DFT results

crystal & symmetry & case & measured & functional & remark & electron effective mass [m_e] \\
\hline
CdBiO$_{2}$Cl & No. 11 & uniaxial strain ε = -1% along [001] & - & PBE+D3(BJ) & - & 0.66 \\
SiSbAsO7 & P63 & at 20 GPa & - & DFT-PBE & - & 0.44 \\
ordered In$_{0.6}$Al$_{0.4}$P$_{0.6}$As$_{0.4}$ & No. 8 & +1.5% equibiaxial strain in (001) & - & DFT-PBE & - & 0.08 \\
Ge3SiO8 & C2 & - & - & GLLB-SC & - & 0.56 \\
KCuH$_{2}$Te$_{2}$ & No. 6 & in the unit cell of KNaH$_{2}$Te$_{2}$ & - & DFT-PBE & doubtful & 0.31 \\
K$_{5}$TeCl$_{3}$ & No. 189 & - & - & revPBE & - & 0.50 \\
ordered Ba$_{0.5}$Sr$_{0.5}$TiO$_{3}$ & No. 123 & +2.4% biaxial strain parallel to (100), zero out-of-plane strain & - & DFT-PBE & - & 0.63 \\
SnSi$_{5}$C$_{6}$ & No. 156 & - & - & DFT-PBEsol & - & 0.45 \\
zinc metasilicate (ZnSiO$_{3}$) & No. 12 & uniaxial strain ε = -0.75% along [010] & - & DFT-PBEsol & - & 0.33 \\
La2Zr2O7 & Fd-3m & - & - & DFT-PBEsol & - & 0.97 \\
Mg2SnSiN4 & I-4 & - & - & TASK & - & 0.32 \\
GaAl$_{2}$P$_{3}$ & No. 119 & -1% equibiaxial strain in (100) & - & DFT (LDA) & - & 0.33 \\
ordered Al$_{0.6}$In$_{0.2}$Ga$_{0.2}$N & No. 160 & - & - & r2SCAN+rVV10 & - & 0.37 \\
Hg3Zn5S8 & P3m1 & - & - & DFT-PBE & - & 0.09 \\
Zn2TeS & P-4m2 & - & - & DFT-PBE & - & 0.11 \\
ordered CuGa$_{0.5}$Al$_{0.5}$Se$_{2}$ & No. 82 & uniaxial strain ε = +3% along [100] & - & DFT-PBEsol & - & 0.07 \\
Sc3TaO7 & C2221 & +1.6% biaxial strain in the (010) plane & - & DFT-PBE & - & 1.45 \\
Ge$_{3}$Si$_{11}$ & No. 44 & uniaxial strain ε = +3% along [100] & - & DFT (r2SCAN) & - & 0.31 \\
KScTi$_{2}$O$_{6}$ & No. 38 & in the unit cell of KScZr$_{2}$O$_{6}$ & - & DFT-PBE & - & 2.32 \\
SrCa$_{2}$F$_{6}$ & No. 164 & - & - & revPBE+D3(BJ) & - & 0.54 \\
ordered Ba$_{0.5}$Ca$_{0.5}$HfO$_{3}$ & No. 225 & - & - & DFT-PBEsol & - & 0.47 \\
Ba$_{2}$ScNbO$_{6}$ & No. 38 & in the unit cell of Sr$_{2}$ScNbO$_{6}$ & - & DFT-PBEsol & doubtful & 0.72 \\
BaTeF$_{6}$ & No. 43 & uniaxial strain ε = -1% along [010] & - & DFT-PBEsol & - & 3.32 \\
nickel monoxide (NiO) & No. 166 & uniaxial strain ε = -2.4% along [0001] & - & revPBE & doubtful: the k-points may have missed a band edge, or a crossing of bands & 1.01 \\
Sn$_{7}$ZnO$_{8}$ & No. 25 & -0.5% equibiaxial strain in (001) & - & r2SCAN+D3(BJ) & - & 0.42 \\
Cd$_{6}$S$_{5}$Se & No. 156 & +1.6% equibiaxial strain in (10-10) & - & GLLB-SC & - & 0.16 \\
Sr2HfZrO6 & P4/m & - & - & DFT-PBEsol & - & 0.50 \\
ordered Ge$_{0.5}$Si$_{0.5}$O$_{2}$ & No. 173 & pressurized to 6 GPa & - & DFT-PBEsol & - & 0.88 \\
KMgYN$_{2}$ & No. 115 & pressurized to 3 GPa & - & DFT-PBE & - & 0.33 \\
Hg$_{2}$Ge$_{2}$N$_{3}$Cl$_{3}$ & No. 146 & - & - & r2SCAN+D3(BJ) & - & 0.14 \\
K$_{2}$NaCl$_{3}$ & No. 139 & -3% biaxial strain parallel to (001), zero out-of-plane strain & - & DFT (r2SCAN) & - & 0.44 \\
B1 potassium iodide & - & - & electron mass 0.536 m_e (polaron mass, low temperature, cyclotron resonance) & DFT (LDA) & - & 0.30 \\